Calculated properties

rev-vdW-DF2 gives the reaction Al(N(CH3)2)(Cp)* → Al(Cp)* + N(CH3)2* on Al/Cu-terminated η2-CuAl(001) (axes b < c < a) (remark: this method puts whole depositions too far uphill) an energy change of the surface reaction, each species adsorbed on its own of 0.59 eV.
rev-vdW-DF2 predicts that a HfS2-supported HfSSe layer (Se-Hf-S bottom to top) in AbC AbC registry (sites lettered from the bottom, anions in capitals, strained to a common lattice) (remark: not checked against measurements; sensitive to the choice of valence shells) has a van der Waals gap (distance between facing atomic planes) of 2.986 Å.
DD-PBE0 on HSE06 geometries predicts that the Mg_Ga-Fe_Ga associate in GaN (charge -1, spin 5/2, about Cs symmetry, nucleus: Mg with 4 N at 2.03 to 2.05 Å, part of the defect, 3.16 Å from the atom with the most spin) (remark: the sign means little, as η is near 1) has a ²⁵Mg quadrupolar coupling constant CQ of -1.39 MHz.
PW6B95-D3(BJ)//ωB97X-D3(BJ) gives the reactant complex of the gas-phase abstraction Ni(EtCp)2 + CH3 → Ni(cyclo[C(CHCH3)CHCHCHCH])(EtCp) + CH4 (doublet) (remark: not checked against measurements) an enthalpy at 298 K with respect to the infinitely separated reactants of -17.4 kJ mol⁻¹.
r2SCAN predicts that self-trapped holes (a peroxide at charge +2) in amorphous In-Ga-Zn oxide (In:Ga:Zn = 5:1:3) (remark: a learned potential made the glass; not checked against measurements, and a related check on crystals missed) has a standard deviation over sites at the valence band maximum of the transition level ε(+2/0) relative to the VBM of 0.15 eV.
PBEsol predicts that magnesium-doped wurtzite ZnS (41.7% of cation sites) (stress-free, one quasi-random Zn28Mg20S48 cell, uniform polarization reversal through the layered hexagonal structure) has a half the switched polarization along c of 60.4 μC/cm2.
r2SCAN+rVV10 predicts that the reaction O-H* + Al(OiPr)3 → O-Al(OiPr)2* + iPrOH (first ligand exchange) on (101) face of α-cristobalite (SiO2) bearing 4.9 single silanols (≡Si–OH) per square nanometre (1.63 nm² cell) has a slab HOMO energy vs. vacuum before reaction of -8.31 eV, a lowest unoccupied orbital energy of the unreacted slab on the vacuum scale of -1.59 eV and a change in outward dipole moment per cell from the initial surface to the transition state of 0.44 e Å.
HSE06 ΔSCF on r2SCAN geometries predicts that an In atom (with a share of the trapped electrons; neighbours O at 2.13, 2.14, 2.24 and 2.35 Å; nearest metal In at 2.79 Å; 2.84 Å from the defect) at interstitial H (charge -1; as a hydroxyl; nearest metals Ga at 2.6 Å, In at 2.7 Å, In at 2.9 Å, In at 2.9 Å and Ga at 2.9 Å) in non-crystalline In-Ga oxide of metal composition In:Ga = 1:1 (remark: not checked against measurements; a learned potential made the glass; metals trap two of the electrons, and in HSE06 such forms are almost never as stable as charge +1; without the cell's charged background, about 0.2 eV higher per unit of positive charge) has a ΔBE(In 3d) relative to the In mean in the defect-free film of -0.29 eV.
r2SCAN+rVV10 predicts that Ta(NtBu)(NEt2)3 adsorbed on bare GaAs(110) (coverage 0.55 per nm², intact) has a shortest N(adsorbate)-Ga(surface) bond length of 2.12 Å, a largest adsorption-induced change in Ta-N bond length of 0.194 Å and a largest adsorption-induced change in C-N bond length of 0.037 Å.
r2SCAN on r2SCAN+rVV10 geometries predicts that a Mo atom (bonded to 6 F, and to O of the surface) of intact adsorbed MoF6 on fluorinated (001) surface of monoclinic HfO2 with a bridging F coverage of 7.6 nm⁻² (coverage 0.95 per nm²) (remark: one of several forms of this termination; the surface is metastable, as it has a lower form; partly dissociated, with a bond stretched by over 18%; at best metastable, as a reacted form is lower; less sure, as electrons probably drifted into a level that the hole pulls down) has a q_Bader(Mo) with the core hole (hole charge included) of 2.79 e and a Bader electron gain ΔN of the adsorbate in response to core ionization (overestimates the transferred charge) of 0.68.
RPBE//r2SCAN+rVV10 gives the reaction Ga(C2H5)* + F* + C2H6(g) → Ga(C2H5)2* + HF(g) at a top Ga atom (originally bonded to 5 F) on amorphous GaF3 (1.39 nm² cell) (remark: not checked against measurements; a state may be metastable; one site of one small amorphous model) an energy change on ligand uptake of 1.84 eV.
PBEsol ΔSCF on r2SCAN+rVV10 geometries predicts that a Cl atom (in ClH2Si; bonded to Si, and to Si of the surface) of reacted SiH2Cl2 (split into ClH2Si (on C and Si) and Cl (on Si)) on unterminated 4H-SiC(11-20) surface (coverage 0.93 per nm²) (remark: not checked against measurements; other products may be lower) has an EB(Cl 2p3/2) − EB(Cl 2p3/2, Cl bonded to Si in SiH2Cl2 gas) of -0.48 eV.
HSE06//r2SCAN+rVV10 gives Cl_1 on clean MgO(100) (remark: the same calculation in r2SCAN+rVV10 missed its lab check on barriers) a lowest-barrier direction's hop activation energy of 0.520 eV.
rev-vdW-DF2 predicts that the CH3O adsorbate on Rh(111) precovered with ethylcyclopentadienyl at an areal density of 1.9 nm⁻² (1.57 nm² cell) has a net QTAIM charge on the adsorbate of -0.49 e, a work-function difference between the surface with and without the adsorbate of -0.04 eV and a highest harmonic vibrational frequency of the adsorbate of 2932 cm^-1.
RPBE//rev-vdW-DF2 predicts that the surface reaction SiClF* → SiF* + Cl* over ZrSi2(021), Si-terminated, axes c < a < b (remark: not checked against measurements) has an energy change of the surface reaction, each species adsorbed on its own of -0.60 eV.
RPBE on r2SCAN+rVV10 geometries predicts that the short-circuited RuO2(100)/Pca2_1-Hf0.5Zr0.5O2(001)/RuO2(100) heterostructure with each electrode terminated by its O plane (8 cation planes thick, ordered alloy, rutile RuO2 strained to fit the film, abrupt single-domain model, polarization counted from cubic fluorite, with 1 O added for each outermost cation at its top interface, polarized toward the top interface) (remark: not checked against measurements; carriers spilled into the film in r2SCAN+rVV10, so barriers and fields reflect a pinned band edge, not the interface; sensitive to spin in the reference capacitor; the reference film became distorted at an interface) has an n-type Schottky barrier shift at the top interface with respect to the stoichiometric case of 2.79 eV.
HSE06 gives Zn on Hf's site near the interface of amorphous HfO2 on amorphous InGa3Zn2O8 (2.5 Å into the amorphous HfO2 from interface 2, at a site bonded to 6 O) (remark: one site in one model; a metastable level; includes a wider rearrangement of the stack; involves a charge at which the stack's own anions bond to each other; this method missed its lab check; includes rebonding) a ΔQ (+2/+1) of 16.8 amu^½ Å.
G0W0@ωB97X-D3(BJ)//ωB97X-D3(BJ) predicts that gaseous PO2Br (name: bromodioxophosphorus) (remark: not checked against measurements) has an ionization energy of occupied level 10, counted from the highest, degenerate levels grouped of 26.5 eV, an ionization energy of occupied level 11, counted from the highest, degenerate levels grouped of 31.3 eV and an ionization energy of occupied level 12, counted from the highest, degenerate levels grouped of 32.8 eV.
ωB97M-V/SMD//B3LYP-D4 predicts that the wet chemical oxidation of the Si-Ge bond in SiGe (cluster model Si(OH)3-Ge(GeH3)3) by aqueous H2O2 (3 further explicit waters, etchant at 1 mol/L, an alternative to the lowest path found, multistep oxidation) (remark: this method missed its lab check; probably too high, as this functional overestimates saddles with a long O-O bond; ωB97M-V's barriers for Ge and SiGe are far above those from measured etch rates) has a Gibbs free energy barrier at 25 °C (largest rise from the reactants or any preceding minimum) of 103.3 kJ mol⁻¹.
PBEsol (partly with r2SCAN force constants) + T-matrix and Boltzmann transport gives C on O's site in α-Al2O3 [R-3c] (neutral, 2 unpaired electrons, 1e20 defects/cm³, averaged over directions) (remark: the same calculation in r2SCAN missed its lab check; leaves out scattering by the defect's spin or reorientation) a decrease in the lattice contribution to the thermal conductivity at 300 K of 6.5 % and a 1/κ_defective − 1/κ_pristine at 300 K of 1.9 m K/kW.
rev-vdW-DF2 predicts that N at a subsurface interstitial site of W(110) (the most weakly bound atom of an adsorbed layer of 10.5 N atoms/nm² (6 per cell), with the others left on the surface, most stable site up to 2.15 Å deep) (remark: this method missed its lab check on pure metals) has a ΔE relative to on-surface N of 0.48 eV.
LAK predicts that orthorhombic Lu2Ni2Al [Immm, orthorhombic] (remark: not checked against measurements) has a ballistic-limit conductance per cross-sectional area, current crossing the (001) plane of 0.526 ×10¹⁵ S/m², a ballistic-limit conductance per cross-sectional area, current crossing the (100) plane of 0.671 ×10¹⁵ S/m², a ballistic-limit conductance per cross-sectional area, current crossing the (010) plane of 0.343 ×10¹⁵ S/m², a ballistic-limit conductance per cross-sectional area, current crossing the (110) plane of 0.592 ×10¹⁵ S/m², a ballistic-limit conductance per cross-sectional area, current crossing the (101) plane of 0.686 ×10¹⁵ S/m² and a ballistic-limit conductance per cross-sectional area, current crossing the (011) plane of 0.406 ×10¹⁵ S/m².
r2SCAN gives hexagonal Ti2AlC [P63/mmc, hexagonal] (MAX-phase structure, in shear on (0001) along [1-100], other stresses relaxed) a minimum phonon frequency over q-points commensurate with a small supercell at a shear strain of 10.5% (excluding acoustic modes at Γ, imaginary given as negative) of 0.81 THz.
DD-PBE0 on HSE06 geometries predicts that the H_i-H_i associate in tetragonal ZrSiO4 [I41/amd, tetragonal] (charge -1, spin 1/2, about C1 symmetry, nucleus: Si with 4 O at 1.61 to 1.64 Å, 3.69 Å from the atom with the most spin) (remark: this charge is never the stable one; the isotropic part lacks core polarization) has an isotropic hyperfine interaction with the ²⁹Si nucleus of -2.34 MHz and a silicon-29 dipolar hyperfine coupling constant (A∥ − A_iso)/2 of -0.61 MHz.
r2SCAN+rVV10 gives 2H-WS2 (P63/mmc) with I on 1% of the S sites (3.7×10²⁰ cm⁻³) (bulk layered crystal, periodic array of neutral dopants, at the undoped r2SCAN+rVV10 lattice, site symmetry 3m) (remark: not checked against measurements) an average first-shell distance around iodine of 2.754 Å, an I offset from the regular lattice position of 0.43 Å and a mean radius R1 of the replaced atom's first coordination shell in the dopant-free host of 2.409 Å.
r2SCAN predicts that beryllium at the Σ5 (310)[001] symmetric tilt grain boundary in bcc molybdenum (one solute atom per 0.78 nm²) (remark: this method missed its lab check) has a segregation energy at the most stable site, relative to a substitutional site in bulk Mo (negative = favorable segregation) of -1.16 eV.
RPBE//r2SCAN+rVV10 gives the reaction As4(g) → As4* (adsorption of a growth species) on clean (110) face of AlSb (1.61 nm² cell) (remark: not checked against measurements) an energy of adsorption (negative when energetically favourable) of -0.02 eV.
r2SCAN molecular dynamics gives the B PKA in BN (hexagonal BN structure, bonded to 3 N, 192-atom cell at 0 K, at r2SCAN+rVV10's lattice, kicked about 3° off [-1010], 3° from pointing at a bonded neighbour, on a line that passes 0.1 Å from the N atom 1.4 Å ahead) a maximum PKA displacement at a recoil energy of 11.9 eV of 0.51 Å, a maximum PKA displacement at a recoil energy of 17.2 eV of 0.57 Å, a maximum PKA displacement at a recoil energy of 20.6 eV of 0.61 Å, a maximum PKA displacement at a recoil energy of 24.8 eV of 0.73 Å, a maximum PKA displacement at a recoil energy of 29.7 eV of 0.90 Å and a maximum PKA displacement at a recoil energy of 35.7 eV of 0.92 Å.
ωB97M-V/SMD//B3LYP-D4 predicts that the intermediate in the aqueous cleavage of the Si-C bond of Si(OH)F2-CH2SiH3 (a cluster model of SiC or SiCO) by water (helped by ethylenediamine) (3 further explicit waters, etchant at 1 mol/L, associative path; at this point: adduct) has a Wiberg bond index of the Si–C bond to the leaving group of 0.73, a charge of the central Si in Knizia's intrinsic atomic orbital scheme of 1.84 e and a partial charge on the leaving carbon from intrinsic atomic orbital analysis of -1.12 e.
ωB97X-D3(BJ) predicts that the product complex of the gas-phase protolysis Ta(CH3O)3(OH)2 + H2O → Ta(CH3O)2(OH)3 + CH3OH (singlet) has a r(H–O) for the bond made in the reaction of 0.97 Å and a Mayer bond order for the hydrogen–oxygen bond established in the course of the reaction of 0.92.
B3LYP-D4/C-PCM predicts that the second transition state in the aqueous oxidation of the Si-Ge bond of SiH2(GeH3)-GeH3 (a cluster model of SiGe) by HO2⁻ (no further explicit waters, etchant at 1 mol/L, multistep oxidation; at this point: Ge-O forms, Si-Ge breaks and O-O breaks) has a Si–Ge(leaving group) distance of 2.584 Å and an absolute value of the imaginary frequency of 423 cm^-1.
rev-vdW-DF2 predicts that Fe on Mo's site beside a vacancy of Se in free-standing monolayer 2H-MoSe2 (remark: its spin or shape changed in this method; a lower bound, as the guest's own compounds aren't counted; not checked against measurements) has a formation energy in charge state 0, Mo-rich conditions, with Fe in equilibrium with bcc Fe of 3.25 eV and a formation energy in charge state 0, Se-rich conditions, with Fe in equilibrium with bcc Fe of 2.33 eV.